r²SCAN-D4//ωB97X-D3(BJ) predicts that the gas-phase conversion of In(OH)F2 to In(OH)2F via protonolysis by H2O with release of HF has a reaction enthalpy at 298 K of 23.5 kJ/mol.

r²SCAN+rVV10 predicts that the reaction O-H* + O-AlBr2* → (O)2AlBr* + HBr (later ligand exchange; following O-H* + AlBr3 → O-AlBr2* + HBr; the grafted Al is bonded to one O and two OH of the surface) on α-Al2O3(0001), hydroxylated, 15.3 bridging OH groups/nm² (1.37 nm² cell) has a zero-point correction to the activation barrier of -0.12 eV and a zero-point correction to the reaction energy (to the separated products) of -0.16 eV.

HSE06 on r²SCAN geometries gives an O atom (of a hydroxyl; neighbours Zn at 2.04 Å (which has 4 O), Zn at 2.14 Å (5 O), In at 2.21 Å (6 O); H at 1.015 Å; 1.01 Å from the defect) at interstitial H (charge -1; as a hydroxyl; nearest metals Zn at 2.3 Å, Zn at 2.5 Å, Zn at 2.7 Å, In at 2.7 Å and In at 2.7 Å) in indium zinc oxide (amorphous, 1 In per 3 Zn) (remark: such values missed their lab check; a learned potential made the glass; it may ionize in a larger cell; metals trap two of the electrons, and in HSE06 such forms are almost never as stable as charge +1) a quadrupole coupling C_Q of ¹⁷O of -2.94 MHz and a field-gradient asymmetry η of 0.52.

r²SCAN with semicore states predicts that an O atom (bonded to 1 In, 1 Ga and 1 Zn at 1.82 to 2.03 Å) in amorphous multicomponent oxide with In, Ga and Zn cations in a mole ratio of 3:2:1 (defect-free, quenched sample 8) (remark: such values missed their lab check; a learned potential made the glass) has a quadrupole coupling C_Q of ¹⁷O of 4.20 MHz.

PBEsol on r²SCAN+rVV10 geometries gives a free-standing (001) film of 6 cation layers cut from monoclinic (P21/c) ZrO2 (2×1 cell, bare, doped with 1 Y for Zr and 1 interstitial H per 54 Å² cell, dopants in the second cation layer) (remark: the same calculation in r2SCAN+rVV10 missed its lab check) a segregation energy from the film's middle (negative if favorable) of -0.664 eV per Y.

rev-vdW-DF2//r²SCAN+rVV10 predicts that the etch step (*NH)2(*O)Si(OH) + HF(g) + NH3(g) → (*NH)2(*O)SiF + H2O(g) + NH3(g) (HF replacing OH, with NH3 as the proton's relay) on amorphous Si2N2O with 1.7 × 10¹⁴ NH2/cm², 3.4 × 10¹⁴ OH/cm² and 3.4 × 10¹⁴ NH/cm² (at the Si that starts bonded to O at 1.62, O at 1.66, N at 1.70 and N at 1.73 Å, whose 1.62 Å bond breaks, 1.18 nm² cell) (remark: r2SCAN+rVV10 missed its lab check on barriers; a higher saddle may lie on the way; a proton is already shared or passed in the adsorbed state; its edge-sharing tetrahedra may be unusually reactive; one patch of a glass that a learned potential made; one site of one small amorphous model; the saddle covers only a later part of the step; the surface is metastable, as it has a lower form) has an activation barrier (from the adsorbed state) of 1.43 eV and an overall barrier (largest rise from any state to a later one, desorption included) of 1.55 eV.

r²SCAN+rVV10 predicts that the band of the bend of CH bonded to two C and Hf (mixed with the C-C stretch of CH bonded to two C and Hf; skeletal bend at Hf bonded to six C and two O; the 4th highest in wavenumber of 7 such; one mode per cell) at the reacting site after the step O-H* + Hf(MeCp)2Me(OMe) → O-Hf(MeCp)Me(OMe)* + MeCpH on OH-terminated α-cristobalite SiO2(101) with 4.9 single Si-OH groups per nm² (1.6 nm² cell) (remark: the product may have lower forms) has a share of the named motion in the band of 39 %.

r²SCAN+rVV10 predicts that a rearranged form of bare C54-TiSi2(001), after adsorbing 7.7 Cl per nm² (1.57 nm² cell) (remark: a rebuilt layer, which a real surface needn't reach) has a number of broken back bonds in the cell of 17.